Task: estimate the SevenNet-0 (machine-learned potential) result for cubic Co11Pb5 (space group Pm-3m).
Answer: Poisson's ratio (Hill average) 0.462, longitudinal speed of sound in a polycrystal 3.548 km/s, transverse speed of sound in a polycrystal 0.944 km/s and elastic Debye temperature 130.7 K

Q: What does DFT-PBEsol give for the (001) surface of LaRhIn2 (space group Cmcm) (4.0 Å film)?
A: The work function is 3.81 eV.